Q: What does PET-OMat-S (machine-learned potential) give for Ru2IrNi [P2/m, No. 10]?
A: The volume per atom is 13 Å³/atom.

Q: What does r²SCAN give for Mn3Co3Sn2 [Amm2]?
A: The total magnetic moment per atom is 2.1 μB per atom.